According to r2SCAN on HSE06 geometries, Fe on Si's site in diamond cubic Si in Fd-3m (charge +1, spin 3/2, about Cs symmetry, nucleus: Si with 3 Si at 2.32 to 2.37 Å and 1 Fe at 2.39 Å, 2.39 Å from the atom with the most spin, mean of 2 alike) (remark: not fully relaxed; another electronic state than HSE06's; may be spin-contaminated; sensitive to the k-mesh) has a spin-up minus spin-down electron count in the atom's Voronoi cell of -0.006 electrons.
According to DD-PBE0 on HSE06 geometries, a vacancy–H defect pair (V_Si–H_i) in 4H-SiC (4H polytype, charge 0, spin 3/2, on the hexagonal site of Si, about C3v symmetry, nucleus: Si with 4 C at 1.84 to 1.89 Å, 1.84 Å from the atom with the most spin, mean of 6 alike) (remark: a state with opposed spins is lower; not HSE06's ground state) has a spin-up minus spin-down electron count in the atom's Voronoi cell of 0.011 electrons.
According to DD-PBE0 on HSE06 geometries, a P–vacancy defect pair (P_Si–V_N) in β-Si3N4 in P63/m (charge +1, spin 1/2, on the N site with 3 Si at a mean 1.74 Å, about C1 symmetry, nucleus: Si with 4 N at 1.73 Å, 5.89 Å from the atom with the most spin) (remark: this charge is never the stable one) has a spin-up minus spin-down electron count in the atom's Voronoi cell of 0.008 electrons.
According to hybrid DFT (HSE06), a Hf vacancy (V_Hf) in monoclinic HfO2 (charge -3, spin 1/2, about C1 symmetry, nucleus: Hf with 7 O at 2.03 to 2.28 Å, 2.05 Å from the atom with the most spin) (remark: this charge is never the stable one) has a spin-up minus spin-down electron count in the atom's Voronoi cell of -0.013 electrons, a Ns↑ − Ns↓ in the atom's PAW sphere of -0.001 electrons and a d-projected spin magnetization within the atom's PAW sphere of -0.013 electrons.
At the r2SCAN on HSE06 geometries level, interstitial Fe (Fe_i) in quartz (SiO2) in P3221 (charge +2, spin 2, about C1 symmetry, nucleus: O with 2 Si at 1.66 to 1.67 Å and 1 Fe at 2.25 Å, 2.25 Å from the atom with the most spin) shows a spin-up minus spin-down electron count in the atom's Voronoi cell of 0.046 electrons.